clean a-InGaZnO4 slab, C atom (in C4H10Al; bonded to 2 H, C and Al; C-C 1.54 Å, C-Al 1.99 Å) of reacted AlEt3 (split into C4H10Al (on O) and C2H5 (on Ga)), coverage 0.86 per nm² | PBEsol ΔSCF on r²SCAN+rVV10 geometries (remark: not checked against measurements; one small patch, and a learned potential made the glass; other products may be lower) | core-level shift (CLS) of C 1s relative to carbon bonded to 2 H, one C and one Al in the free AlEt3 molecule -0.52 eV
Ru(0001), with a full layer of H in fcc hollows, C atom (in C9H24NO3Si, which has no bond to the surface; bonded to 2 H and 2 C) of reacted (3-aminopropyl)triethoxysilane (turned into C9H24NO3Si (with H from the slab, with no bond to the surface)), coverage 0.63 per nm² | RPBE ΔSCF on r²SCAN+rVV10 geometries (remark: not checked against measurements; other products may be lower; the hole is probably overscreened in this small cell) | core-level C 1s binding-energy shift (relative to C bonded to 2 H and 2 C in gaseous APTES, after adding the adsorbate-free surface's work function) 0.90 eV
amorphous SiO2 surface at a coverage of 4.1 OH per nm², C atom (in C2H8NOSi; bonded to 3 H and N; one of 2 alike) of the adsorbed product of the step O-SiH(NMe2)2* + H2O → O-SiH(NMe2)(OH)* + HNMe2 (earlier: SiH(NMe2)3 binds at O-H and loses NMe2 as HNMe2), coverage 0.69 per nm² | r²SCAN ΔSCF on r²SCAN+rVV10 geometries (remark: not checked against measurements; one small patch, and a learned potential made the glass; the surface is metastable, as it has a lower form; the product may have lower forms) | C 1s BE shift relative to C coordinated to 3 H and one N in tris(dimethylamino)silane (TDMAS) vapor 0.22 eV | initial-state C 1s binding-energy shift vs. C bound to 3 H and N in gas-phase tris(dimethylamino)silane (TDMAS) 0.65 eV | final-state (screening) part of the C 1s shift (relative to C bonded to 3 H and N in gaseous SiH(NMe2)3) -0.43 eV
clean W(110) surface, C atom (in C2H5O; bonded to 2 H, O and C) of reacted Si(OEt)4 (split into C6H15O3Si (on W) and C2H5O (on W)), coverage 0.88 per nm² | PBEsol ΔSCF on r²SCAN+rVV10 geometries (remark: not checked against measurements; other products may be lower) | core-level C 1s binding-energy shift (relative to C bonded to 2 H, O and C in gaseous Si(OEt)4, after adding the adsorbate-free surface's work function) -0.77 eV
clean RuAl(110), C atom (bonded to 3 H and Si; one of 3 alike) of intact adsorbed SiMe3(OMe), coverage 1.00 per nm² | PBEsol ΔSCF on r²SCAN+rVV10 geometries (remark: not checked against measurements; at best metastable, as a reacted form is lower; the hole is probably overscreened in this small cell; a charge-transfer final state, so the main line may lie higher) | core-level C 1s binding-energy shift (relative to C bonded to 3 H and Si in gaseous SiMe3(OMe), after adding the adsorbate-free surface's work function) 0.19 eV
clean C54-TiSi2(001) slab, C atom (bonded to H and 2 C; 3.0 Å above the adsorbate-free surface's top heavy atom) of intact adsorbed pyridine, coverage 0.64 per nm² | PBEsol ΔSCF on r²SCAN+rVV10 geometries (remark: not checked against measurements; the thin slab distorts; the surface is metastable, as it has a lower form) | core-level C 1s binding-energy shift (relative to C bonded to H and 2 C in gaseous pyridine, 1.39 and 1.39 Å from its heavy neighbours, after adding the adsorbate-free surface's work function) -2.87 eV
pristine (0001) facet of β-phase Si3N4, C atom (bonded to 2 H, C and S) of intact adsorbed EtSH, coverage 0.67 per nm² | r²SCAN ΔSCF on r²SCAN+rVV10 geometries (remark: not checked against measurements; the surface is metastable, as it has a lower form; at best metastable, as a reacted form is lower) | core-level C 1s binding-energy shift (relative to C bonded to 2 H, C and S in gaseous EtSH) -0.12 eV | initial-state part of the C 1s shift (relative to C bonded to 2 H, C and S in gaseous EtSH) 1.35 eV | final-state (screening) part of the C 1s shift (relative to C bonded to 2 H, C and S in gaseous EtSH) -1.47 eV
pristine (0001) facet of α-phase Al2O3, C atom (bonded to 2 H, N and C; one of 4 alike) of intact adsorbed Zr(NEtMe)4, coverage 0.73 per nm² | PBEsol ΔSCF on r²SCAN+rVV10 geometries (remark: not checked against measurements) | core-level C 1s binding-energy shift (relative to C bonded to 2 H, N and C in gaseous Zr(NEtMe)4) -0.22 eV